Calculated properties

compound & system & method & remark & result \\
\hline
(100) silicon with a 2×1 dimer reconstruction and every dimer atom singly H-terminated & etch step (*Si)2(*SiH)SiBr + H2O(g) → (*Si)2SiBr(OH) + *SiH2 (H2O breaking the Si-Si dimer bond), 1.18 nm² cell & HSE06-D3(BJ)//r2SCAN+rVV10 & r2SCAN+rVV10 missed its lab check on barriers & energy barrier from the adsorbed reactants to the transition state 1.49 eV; transition-state energy minus the sum of the isolated reactant energies 1.23 eV; back-reaction barrier 1.91 eV; largest energy rise from any state to a later one on the reaction profile (overall barrier) 1.49 eV \\
α-cristobalite SiO2(101) with 4.9 single silanols per nm² & reaction O-Hf(MeCp)2(OMe)* + H2S → O-Hf(MeCp)2(SH)* + MeOH (co-reactant's ligand exchange; following O-H* + Hf(MeCp)2Me(OMe) → O-Hf(MeCp)2(OMe)* + CH4; the grafted Hf is bonded to one O of the surface), 1.63 nm² cell & rev-vdW-DF2//r2SCAN+rVV10 & r2SCAN+rVV10 missed its lab check on barriers; a higher saddle may lie on the way & activation barrier from the adsorbed state 1.06 eV; ΔE‡ measured from the infinitely separated reactants 0.64 eV; reverse barrier height with respect to the products in their adsorbed state 1.01 eV; maximum uphill energy along the full pathway through desorption, from any state to any later one 1.06 eV \\